formula	symmetry	case	theory	result
ZnCu₃Y₄	No. 123	-	BEEF-vdW	density of states within about 0.4 eV of the Fermi energy 0.795 states/eV per atom
GaCu₃Hf₂	No. 69	Ag_Cu (site 1 of 2), doped with 16.7% silver	DFT (PBEsol)	density of states within about 0.4 eV of the Fermi energy 0.614 states/eV per atom
Pd₆ZrSi₄	No. 187	Pt_Pd (11-fold site), substituted fraction x = 1/36	r2SCAN meta-GGA	density of states within about 0.4 eV of the Fermi energy 0.375 states/eV per atom
Ir₄MgSr₂Sb₃	No. 21	Pd_Ir (site 1 of 3), substituted fraction x = 1/12	DFT-LDA	density of states within about 0.4 eV of the Fermi energy 0.561 states/eV per atom
TiNb2Ga4	I4/mmm	W substituting for Ti, 1 in 4	DFT (PBEsol)	density of states within about 0.4 eV of the Fermi energy 0.472 states/eV per atom
Al₂Ir₂Mn₂VTa	No. 115	neutral Mn_Ta, supercell size: 32 atoms	DFT-LDA	density of states within about 0.4 eV of the Fermi energy 0.428 states/eV per atom; spin polarisation of the electronic states near the Fermi level 22.95 %; net spin magnetization integrated over the cell 2.167 μB; maximum site-projected spin moment 2.807 μB
Al₁₀Ag₅Cd	No. 8	large pair separation	DFT (PBEsol)	density of states within about 0.4 eV of the Fermi energy 0.337 states/eV per atom
MnRh5Se8	I-4m2	neutral H interstitial, 28-atom cell	DFT (PBEsol)	density of states within about 0.4 eV of the Fermi energy 0.455 states/eV per atom; spin polarisation of the electronic states near the Fermi level 8.22 %; net spin magnetization integrated over the cell 5.343 μB; maximum site-projected spin moment 3.292 μB
Ti3Ir2NiInAl2	Amm2	-	r2SCAN+rVV10	density of states within about 0.4 eV of the Fermi energy 0.352 states/eV per atom
GaCo₂Cr	No. 123	neutral Hᵢ, supercell size: 32 atoms	r2SCAN meta-GGA	density of states within about 0.4 eV of the Fermi energy 0.761 states/eV per atom
La2Ru3Co	R-3m	-	r2SCAN meta-GGA	density of states within about 0.4 eV of the Fermi energy 0.945 states/eV per atom; spin polarisation of the electronic states near the Fermi level -19.06 %; maximum site-projected spin moment 1.685 μB
SnAlMg₁₄	No. 149	-	HSEsol	density of states within about 0.4 eV of the Fermi energy 0.389 states/eV per atom
AuCu5Sn3Bi3	P3m1	neutral Au-on-Sn antisite (site 2 of 3), 36-atom cell	AM05	density of states within about 0.4 eV of the Fermi energy 0.380 states/eV per atom
Al₃PtRu₄Ti₂	No. 160	neutral Pt_Ru (site 2 of 4), supercell size: 30 atoms	OFR2	density of states within about 0.4 eV of the Fermi energy 0.232 states/eV per atom
In₃CuRh₂La₃	No. 157	neutral La_In, supercell size: 27 atoms	DFT (PBEsol)	density of states within about 0.4 eV of the Fermi energy 0.631 states/eV per atom
ordered W₀.₇₅Mo₀.₂₅	No. 12	Nb_Mo, substituted fraction x = 1/8	r2SCAN meta-GGA	density of states within about 0.4 eV of the Fermi energy 0.455 states/eV per atom
W₄TiSi₁₀	No. 139	Al_Si (site 5 of 5), doped with 5% aluminum	r2SCAN meta-GGA	density of states within about 0.4 eV of the Fermi energy 0.213 states/eV per atom
ZnNiMg₄	No. 69	Ag_Mg (site 2 of 2), substituted fraction x = 1/16	r2SCAN meta-GGA	density of states within about 0.4 eV of the Fermi energy 0.393 states/eV per atom
AlTa₄C₃ MAX phase	-	Ag_Al, doped with 25% silver	rev-vdW-DF2	density of states within about 0.4 eV of the Fermi energy 0.323 states/eV per atom
RuCo₃Zr₃Mg	No. 8	-	SOGGA	density of states within about 0.4 eV of the Fermi energy 0.612 states/eV per atom; spin polarisation of the electronic states near the Fermi level 19.74 %; maximum site-projected spin moment 0.668 μB
AlInCu₂Ni₂Ti₂	No. 115	-	BEEF-vdW	density of states within about 0.4 eV of the Fermi energy 0.529 states/eV per atom
ZnNiYSi₂	No. 119	-	DFT (PBEsol)	density of states within about 0.4 eV of the Fermi energy 0.245 states/eV per atom
Ga₂InN₂As	No. 156	neutral Vac_Ga (next to 1 N), supercell size: 24 atoms	rMS-RPBEl	density of states within about 0.4 eV of the Fermi energy 0.171 states/eV per atom
SnAgBa	No. 129	neutral Ag_Sn, supercell size: 24 atoms	HSE06 hybrid DFT	density of states within about 0.4 eV of the Fermi energy 0.451 states/eV per atom